Computed values

Y8GeAs4S3 in R-3m | HISS | DOS within ~0.4 eV of EF 0.190 states/eV per atom
SnPb4Se5S in C2/m | optB88-vdW | DOS within ~0.4 eV of EF 0.414 states/eV per atom
Zr2Ru3PdSi3 in Amm2 | DFT-r2SCAN | lattice constant a 3.761 Å | unit cell dimension b 10.89 Å | lattice parameter c 6.668 Å | volumetric mass density 8.224 g cm⁻³ | avg. NN distance rNN 2.519 Å | minimum nearest-neighbour distance 2.426 Å
TiCoSi in P-62m, gold at the silicon position (next to 6 Co and 3 Ti), Au doping level: 16.7% | AM05 (remark: doubtful: the average over energy may be far from the value at the Fermi level itself, and can even change the other way) | DOS within ~0.4 eV of EF 0.800 states/eV per atom
Ag2Cu5(11-20) surface in R-3m, t_film = 5.3 Å | r²SCAN+D3(BJ)-ATM | surface energy γ 1.57 J/m2
Pt7Pd in Fm-3m, Ag substituting for Pt (next to 12 Pt), 1 in 28 | SevenNet-l3i5 (machine-learned potential) | substitutional energy 0.19 eV
HfNb2WC4 in Cm | vdW-DF2 | mean atomic volume 12.0 Å^3/atom
In2AlP3(110) surface in Cmc2_1, t_film = 11.9 Å | DFT (LDA) | calculated Eg (direct) 1.475 eV
CsPdTe in C2/m | SevenNet-0 (machine-learned potential) | bulk elastic modulus 13 GPa
disodium diselenide in P6_3/mmc | DFT (LDA) | mean atomic volume 23.6 Å^3/atom
W2TiMoTe8 in P1, aluminum at the molybdenum position, 1 in every 4 substituted | rVV10 | substitutional energy 0.67 eV
ZrTaCo3Ni in R3m | PET-OMat-S (machine-learned potential) | bulk elastic modulus 189 GPa
La4PoTe3 in Pm-3m | DFT-PBEsol | DOS within ~0.4 eV of EF 0.684 states/eV per atom
Ti2PtPdGa2 in P-6m2, germanium at the gallium position (next to 3 Pd, 2 Pt and 6 Ti), 1 in every 12 substituted | DFT-HSE06 | DOS within ~0.4 eV of EF 0.464 states/eV per atom
MnFePd3Ni3 in P4mm, silver at the manganese position, 1 in every 4 substituted | DFT-PBEsol | DOS within ~0.4 eV of EF 0.825 states/eV per atom | spin polarization P close to the Fermi level -30.56 % | cell spin magnetic moment 33.92 μB | largest single-site spin moment (m_max) 3.700 μB
Pd2B(010) surface in Pnnm, t_film = 10.2 Å | DFT-r2SCAN | avg. NN distance rNN 2.087 Å | slab thickness between the outermost nuclei 8.907 Å | minimum nearest-neighbour distance 2.054 Å
ordered In0.625Ga0.375As in Pm, neutral gallium vacancy (site 1 of 3), simulation box of 32 atoms | DFT-HSE06 | calculated largest eigenvalue gap in the neighborhood of the Fermi level 0.391 eV | calculated energy gap between occupied and unoccupied states 0.000 eV
Ti2NbAl9 in I4/mmm | DFT-r2SCAN | lattice constant a 3.824 Å | lattice parameter c 25.74 Å
CuAlGe(110) surface in F-43m, t_film = 8.1 Å | DFT (LDA) | DOS within ~0.2 eV of EF 0.287 states/eV per atom
ordered Mg0.5Zn0.5S(110) surface in I-42d, t_film = 9.8 Å | TM | electron affinity (EA) 3.19 eV
Ba3Au in R-3m | r²SCAN+D4+SOC | mean atomic volume 54.2 Å^3/atom
Sr2OPo(001) surface in P4/nmm, t_film = 9.5 Å | r²SCAN+D3(BJ) | calculated electronic band gap 2.58 eV
ordered PbSn2Se2.5Te0.5 in P3m1, antimony at the tin position (site 2 of 4), 1 in every 12 substituted | DFT-HSE06 | calculated largest eigenvalue gap in the neighborhood of the Fermi level 0.408 eV | calculated energy gap between occupied and unoccupied states 0.000 eV
TaWS2Se2 in R3m, arsenic at the sulfur position (next to 3 W), As doping level: 25% | r²SCAN+rVV10 | DOS within ~0.4 eV of EF 0.524 states/eV per atom
Hf3GaN2 in P6_3/mmc, neutral boron in an interstitial position, 48-atom host supercell, chemical potentials taken from the elemental phases | DFT-r2SCAN | energy of formation 0.35 eV
Pt2In3 in P-3m1, nickel at the indium position (11-fold site), 1 in every 18 substituted | DFT-HSE06 (remark: doubtful) | substitutional energy 1.57 eV
RbAuTe in P63/mmc, (11-20) surface, 4.7 Å film | HSE12s | calculated electronic band gap 2.04 eV
Ag5In2Sn in Pmmm, zinc at the indium position, Zn doping level: 25% | r²SCAN+SOC | DOS within ~0.4 eV of EF 0.292 states/eV per atom
SrZn2AlGe in C2 | DFT-r2SCAN | lattice constant a 5.999 Å | unit cell dimension b 11.16 Å | lattice parameter c 4.203 Å | volumetric mass density 5.257 g cm⁻³ | avg. NN distance rNN 2.696 Å | mean Ge–neighbor distance (5 nearest neighbors) 2.627 Å
Zr3TaSe8, P substituting for Se (site 4 of 4) in a sheet, 6.25% P | DFT-r2SCAN | work function 5.14 eV
Fr2NbSeBr5 in I4mm, neutral francium vacancy, 36-atom host supercell, chemical potentials taken from the elemental phases | r²SCAN+SOC (remark: doubtful: it includes the strain energy of another functional's geometry) | energy of formation 4.99 eV
Au5Ag4Ge in P4/mmm | SevenNet-l3i5 (machine-learned potential) | c44 14.35 GPa | isotropic Poisson ratio (VRH) 0.439 | polycrystalline longitudinal sound velocity 3.045 km s⁻¹ | speed of sound (shear waves, polycrystal) 1.005 km s⁻¹ | Debye temperature from elastic constants 129.5 K